Calculated properties

Pd9Cu3Rb8S16 in Cm by r2SCAN+rVV10 -> density ρ 4.54 g/cc, crystal binding energy relative to isolated atoms 3.80 eV per atom
ZnCr2 in I4/mmm by DFT-r2SCAN -> density ρ 6.86 g/cc, crystal binding energy relative to isolated atoms 2.79 eV per atom
SnSi2S6 in Ibam, non-spin-polarized by r2SCAN+rVV10 -> density ρ 2.60 g/cc, crystal binding energy relative to isolated atoms 4.11 eV per atom
MnCo2Ga3Ge2 in R-3m by DFT-r2SCAN -> density ρ 7.43 g/cc, E_compound − E_competing phases 141 meV per atom, crystal binding energy relative to isolated atoms 3.66 eV per atom, total density of states (TDOS) at E_F 0.47 per eV per atom
ScFe2F9 in P-3m1 by r2SCAN+U -> density ρ 3.02 g/cc, E_compound − E_competing phases 12 meV per atom
Pd2CaBaO5 in Cmcm by DFT-r2SCAN -> density ρ 6.08 g/cc, E_compound − E_competing phases 117 meV per atom, crystal binding energy relative to isolated atoms 4.63 eV per atom, total density of states (TDOS) at E_F 0.23 per eV per atom
HfGa2O5 in Pnnm by DFT-r2SCAN -> density ρ 6.08 g/cc, E_compound − E_competing phases 101 meV per atom, crystal binding energy relative to isolated atoms 5.91 eV per atom
MnO in Pca2_1 by r2SCAN+U -> density ρ 4.31 g/cc, E_compound − E_competing phases 28 meV per atom; vs experiment: MnO (manganosite, Fm-3m): density 5.4 g/cm³